Simulation summary

r2SCAN+rVV10 with HSE06 band edges run on magnesium oxide (100) (Fm-3m)/palladium sulfide (001) (P4_2/m) heterointerface finished: hole barrier from the film into the substrate = -1.60 eV, electron barrier from the substrate into the film = 4.21 eV
r2SCAN+rVV10 with HSE06 band edges run on rubidium bromide (100) (Fm-3m)/cesium lead fluoride (100) (Pm-3m) heterointerface, fit 3 finished: hole barrier from the film into the substrate = -1.87 eV, electron barrier from the substrate into the film = 0.730 eV
r2SCAN+rVV10 with HSE06 band edges run on Fm-3m NaCl(100) on I4/mmm K2MgH4(001) finished: hole barrier from the film into the substrate = -2.53 eV, electron barrier from the substrate into the film = -0.448 eV
r2SCAN+rVV10 with HSE06 band edges run on silica(10-10) (P3_221)/lanthanum borate (100) (Pnma) heterointerface finished: hole barrier from the film into the substrate = -0.778 eV, electron barrier from the substrate into the film = 0.352 eV
r2SCAN+rVV10 with HSE06 band edges run on zirconium silicate (100) (I4_1/amd)/lead sulfide (110) (Fm-3m) heterointerface finished: hole barrier from the film into the substrate = -3.63 eV, electron barrier from the substrate into the film = 2.41 eV
r2SCAN+rVV10 with HSE06 band edges run on Fm-3m KCl(100) on P-3m1 CaCd2Sb2(10-11) finished: hole barrier from the film into the substrate = -4.73 eV, electron barrier from the substrate into the film = 1.29 eV
r2SCAN+rVV10 with HSE06 band edges run on magnesium oxide (100) (Fm-3m)/cadmium tin phosphide (100) (I-42d) heterointerface finished: hole barrier from the film into the substrate = -1.01 eV, electron barrier from the substrate into the film = 4.49 eV
r2SCAN+rVV10 with HSE06 band edges run on Fm-3m Na2Se(111) on C2/c SnNb2O6(100) finished: hole barrier from the film into the substrate = -0.648 eV, electron barrier from the substrate into the film = -0.181 eV
r2SCAN+rVV10 with HSE06 band edges run on neodymium phosphate (010) (P2_1/c)/silicon(110) (Fd-3m) heterointerface (remark: 4f levels left out) finished: hole barrier from the film into the substrate = -3.66 eV, electron barrier from the substrate into the film = 2.74 eV
r2SCAN+rVV10 with HSE06 band edges run on potassium bromide (100) (Fm-3m)/Rb2HgO2(001) (I4/mmm) heterointerface finished: hole barrier from the film into the substrate = -1.90 eV, electron barrier from the substrate into the film = 0.223 eV
r2SCAN+rVV10 with HSE06 band edges run on P42/mnm TiO2(110) on P42/nmc ZrO2(100) finished: hole barrier from the film into the substrate = 0.637 eV, electron barrier from the substrate into the film = -1.68 eV
r2SCAN+rVV10 with HSE06 band edges run on sodium chloride (100) (Fm-3m)/manganese telluride (10-12) (P6_3/mmc) heterointerface finished: hole barrier from the film into the substrate = -4.37 eV, electron barrier from the substrate into the film = 1.25 eV
r2SCAN+rVV10 with HSE06 band edges run on rubidium fluoride (100) (Fm-3m)/strontium stannate (010) (Pnma) heterointerface finished: hole barrier from the film into the substrate = -2.65 eV, electron barrier from the substrate into the film = 1.52 eV
r2SCAN+rVV10 with HSE06 band edges run on lead chloride (100) (Pnma)/cadmium selenide (10-10) (P6_3mc) heterointerface, fit 4 finished: hole barrier from the film into the substrate = -1.71 eV, electron barrier from the substrate into the film = 1.09 eV
r2SCAN+rVV10 with HSE06 band edges run on SrGd2O4(001) (Pnma)/strontium titanate (110) (Pm-3m) heterointerface (remark: 4f levels left out) finished: hole barrier from the film into the substrate = 0.0788 eV, electron barrier from the substrate into the film = 1.83 eV
r2SCAN+rVV10 with HSE06 band edges run on magnesium chloride (0001) (P-3m1)/hafnium triselenide (001) (P2_1/m) heterointerface finished: hole barrier from the film into the substrate = -3.29 eV, electron barrier from the substrate into the film = 2.88 eV
r2SCAN+rVV10 with HSE06 band edges run on tin dioxide (101) (P4_2/mnm)/ruthenium diantimonide (010) (Pnnm) heterointerface, fit 3 finished: hole barrier from the film into the substrate = -2.63 eV, electron barrier from the substrate into the film = -0.301 eV
r2SCAN+rVV10 with HSE06 band edges run on tin disulfide (0001) (P-3m1)/indium monoselenide (0001) (R3m) heterointerface finished: hole barrier from the film into the substrate = -1.46 eV, electron barrier from the substrate into the film = -0.300 eV
r2SCAN+rVV10 with HSE06 band edges run on lithium bromide (100) (Fm-3m)/rhodium(III) oxide (100) (Pbcn) heterointerface finished: hole barrier from the film into the substrate = -1.59 eV, electron barrier from the substrate into the film = 1.98 eV
r2SCAN+rVV10 with HSE06 band edges run on Pmc21 AlGaN2(100) [wurtzite (11-20)] on Cmc21 K2S3(010) finished: hole barrier from the film into the substrate = -1.51 eV, electron barrier from the substrate into the film = 0.515 eV
r2SCAN+rVV10 with HSE06 band edges run on sodium chloride (110) (Fm-3m)/lanthanum bromide (10-11) (P6_3/m) heterointerface, fit 2 finished: hole barrier from the film into the substrate = -1.17 eV, electron barrier from the substrate into the film = 1.12 eV
r2SCAN+rVV10 with HSE06 band edges run on Fm-3m KF(100) on F-43m AgI(110) finished: hole barrier from the film into the substrate = -2.62 eV, electron barrier from the substrate into the film = 3.50 eV
r2SCAN+rVV10 with HSE06 band edges run on barium stannate (100) (Pm-3m)/silver gallium sulfide (101) (I-42d) heterointerface finished: hole barrier from the film into the substrate = -1.54 eV, electron barrier from the substrate into the film = -1.23 eV
r2SCAN+rVV10 with HSE06 band edges run on Fm-3m Rb2PbCl6(100) on Fm-3m Cs2SnCl6(100), fit 3 finished: hole barrier from the film into the substrate = 0.0505 eV, electron barrier from the substrate into the film = -1.59 eV
r2SCAN+rVV10 with HSE06 band edges run on RbSmS2(0001) (R-3m)/gadolinium vanadate (100) (I4_1/amd) heterointerface (remark: 4f levels left out) finished: hole barrier from the film into the substrate = 3.70 eV, electron barrier from the substrate into the film = 2.33 eV
r2SCAN+rVV10 with HSE06 band edges run on magnesium chloride (0001) (P-3m1)/potassium chloride (110) (Fm-3m) heterointerface, fit 3 finished: hole barrier from the film into the substrate = -1.93 eV, electron barrier from the substrate into the film = -1.52 eV
r2SCAN+rVV10 with HSE06 band edges run on lithium chloride (100) (Fm-3m)/LaAsTe(001) (Pnma) heterointerface finished: hole barrier from the film into the substrate = -3.98 eV, electron barrier from the substrate into the film = 3.46 eV
r2SCAN+rVV10 with HSE06 band edges run on bismuth triiodide (01-12) (R-3)/disilicon dinitride oxide (110) (Cmc2_1) heterointerface finished: hole barrier from the film into the substrate = 0.709 eV, electron barrier from the substrate into the film = -3.94 eV
r2SCAN+rVV10 with HSE06 band edges run on P63/mmc MoTe2(0001) on P-3m1 MgCl2(0001) finished: hole barrier from the film into the substrate = 3.89 eV, electron barrier from the substrate into the film = -1.90 eV
r2SCAN+rVV10 with HSE06 band edges run on AlGaN2(010) (Pmc2_1) [wurtzite (10-10)]/Cu2HgSiS4(110) (Pmn2_1) heterointerface finished: hole barrier from the film into the substrate = -1.54 eV, electron barrier from the substrate into the film = 1.21 eV
r2SCAN+rVV10 with HSE06 band edges run on Fm-3m PbSe(110) on P3221 SiO2(01-11) finished: hole barrier from the film into the substrate = 3.65 eV, electron barrier from the substrate into the film = -3.90 eV
r2SCAN+rVV10 with HSE06 band edges run on silver aluminum sulfide (101) (I-42d)/gallium arsenide (110) (F-43m) heterointerface finished: hole barrier from the film into the substrate = -1.43 eV, electron barrier from the substrate into the film = 0.457 eV